First-principles data

Q: What does r2SCAN give for Hf$_3$Co$_2$ in No. 71?
A: The average partial charge on hafnium by Bader partitioning is 1.13 e and the average partial charge on cobalt by Bader partitioning is -1.69 e.

Task: estimate the r2SCAN+rVV10 result for TaBSe in R-3m.
Answer: plasma frequency 2.90 eV, r.m.s. Fermi speed 5.36 ×10⁵ m/s, electrical resistivity times electron MFP 34.7 ×10⁻¹⁶ Ω m², minimum plasma frequency 0.59 eV, plasma frequency along the direction where it is highest 3.53 eV and resistivity–mean free path product along the best axis 23.6 ×10⁻¹⁶ Ω m²

Task: estimate the r2SCAN result for PdPt$_5$Sb$_2$ in No. 55.
Answer: plasma frequency 3.63 eV, r.m.s. Fermi speed 4.27 ×10⁵ m/s, electrical resistivity times electron MFP 16.7 ×10⁻¹⁶ Ω m², minimum plasma frequency 3.40 eV, plasma frequency along the direction where it is highest 4.04 eV and resistivity–mean free path product along the best axis 12.4 ×10⁻¹⁶ Ω m²

Q: What does r2SCAN give for Mg$_3$Cu$_2$ in No. 127?
A: The average partial charge on magnesium by Bader partitioning is 1.44 e and the average partial charge on copper by Bader partitioning is -2.16 e.

Task: estimate the r2SCAN+U+rVV10 result for KVBr$_3$ in No. 194.
Answer: V quadrupolar coupling magnitude 0.328 MHz, highest ν$_{NQR}$(V) 0.070 MHz, electric field gradient V$_{zz}$ at Br -11.9 ×10²¹ V/m², EFG asymmetry (Br) 0.56, Br quadrupolar coupling magnitude 88.6 MHz and highest ν$_{NQR}$(Br) 46.5 MHz

Task: estimate the r2SCAN result for CaTi$_2$Ir$_2$ in No. 139.
Answer: C$_{abs}$/V of a small sphere in water (400–700 nm) 13 μm²/μm³ and C$_{abs}$/V of a small sphere in water (700–1350 nm) 6.9 μm²/μm³

Task: estimate the r2SCAN result for CaRh$_3$P$_2$ in No. 12.
Answer: V/N 15.4 Å³ per atom

Q: What does r2SCAN give for Ti$_5$In in No. 189?
A: The elastic stiffness C11 is 173 GPa, the elastic stiffness C12 is 91.6 GPa, the elastic stiffness C13 is 61.9 GPa, the elastic stiffness C33 is 212 GPa and the elastic stiffness C44 is 50.5 GPa.

Task: estimate the r2SCAN result for Ti$_2$PtAs$_2$ in No. 194.
Answer: position of the reflectivity dip 400 nm and R at the reflectance dip 38 %

Q: What does r2SCAN+rVV10 give for Nb2SiTe4 in P-1?
A: The Nb 4d orbital occupancy per atom is 4.4, the centroid of the occupied Nb 4d PDOS (E$_{VBM}$ = 0) is -2.63 eV, the Si 3p orbital occupancy per atom is 2.7, the Te 5s orbital occupancy per atom is 1.8, the centroid of the occupied Te 5s PDOS (E$_{VBM}$ = 0) is -11.55 eV and the Te 5p orbital occupancy per atom is 4.1.

Task: estimate the r2SCAN+rVV10 shifted to the HSE06 gap result for Tl$_3$Ce$_2$YSe$_6$ in No. 12.
Answer: calculated excess of the optical onset over the energy gap 0.49 eV, threshold energy for direct absorption of 10 per micrometer 4.34 eV, direct optical absorption coefficient α at λ = 589 nm 0.00 per μm and limiting efficiency of a 0.5-micrometre-thick solar cell based on the direct absorption spectrum 6.9 %

Task: estimate the r2SCAN+rVV10 result for Tl$_2$BeBr$_4$ in No. 11.
Answer: E$_{hull}$ 0.0 meV/atom, E$_{coh}$ per atom 3.15 eV per atom, crystal density 5.89 g/cm^3 and spin-orbit-corrected formation energy per atom -1.017 eV per atom

Q: What does r2SCAN+rVV10 give for C$_{12}$H$_8$O$_4$N$_2$ in No. 2?
A: The average partial charge on carbon by Bader partitioning is 0.46 e, the average partial charge on hydrogen by Bader partitioning is 0.25 e, the average partial charge on oxygen by Bader partitioning is -1.24 e and the average partial charge on nitrogen by Bader partitioning is -1.28 e.

Q: What does r2SCAN give for Ti$_2$MoFe in No. 123?
A: The plasma frequency is 4.78 eV, the r.m.s. Fermi speed is 3.50 ×10⁵ m/s, the electrical resistivity times electron MFP is 8.25 ×10⁻¹⁶ Ω m², the minimum plasma frequency is 2.60 eV, the plasma frequency along the direction where it is highest is 5.55 eV and the resistivity–mean free path product along the best axis is 6.08 ×10⁻¹⁶ Ω m².

Task: estimate the r2SCAN result for Ba2Sr2Au3 in I213.
Answer: enthalpy of formation -0.70 eV per atom

Q: What does r2SCAN give for LaFe2B6 in Immm?
A: The maximum spin moment within an atomic sphere is 1.79 μB.

Task: estimate the r2SCAN+rVV10 result for Cs2CdH2Br6 in C2/m.
Answer: Bader volume averaged over Cs sites 39.6 Å^3, Bader volume averaged over Cd sites 17.1 Å^3, Bader volume averaged over H sites 4.8 Å^3 and Bader volume averaged over Br sites 38.0 Å^3

Q: What does r2SCAN+rVV10 shifted to the HSE06 gap give for Y2TeSeS in No. 12?
A: The calculated excess of the optical onset over the energy gap is 0.33 eV, the threshold energy for direct absorption of 10 per micrometer is 2.97 eV, the direct optical absorption coefficient α at λ = 589 nm is 0.00 per μm and the limiting efficiency of a 0.5-micrometre-thick solar cell based on the direct absorption spectrum is 6.7 %.

Task: estimate the r2SCAN result for Rb$_2$AsOF$_5$ in No. 107.
Answer: m$_e$* (DOS) 0.81 m0, N$_C$ (300 K) 1.8e+19 cm^-3, splitting between the lowest and second-lowest conduction bands 3.49 eV, m$_h$ 6.8 m0, m*$_{DOS}$,h 19 m0 and effective valence band density of states (300 K) 2.1e+21 cm^-3

Task: estimate the r2SCAN result for K2CuFe(CN)6 in C2/m.
Answer: relative change in magnetic moment per unit volumetric strain, (dM/M)/(dV/V) 0.16 and bulk modulus B 29.5 GPa

Task: estimate the r2SCAN+rVV10 shifted to the HSE06 gap result for HfCl$_4$ in No. 13.
Answer: n$_∞$ 1.87, electronic dielectric constant 3.50, refractive index at 589 nm 1.91, birefringence in the long-wavelength limit 0.074, optical birefringence at 589 nm 0.084 and Abbe's number 30

Q: What does r2SCAN+U give for Mn$_3$O$_4$F$_2$ in No. 14?
A: The enthalpy of formation is -2.18 eV per atom.

Q: What does r2SCAN give for Fe7Co in P4/mmm?
A: The enthalpy of formation is -0.06 eV per atom.

Task: estimate the r2SCAN result for V$_2$Cu in No. 11.
Answer: enthalpy of formation 0.02 eV per atom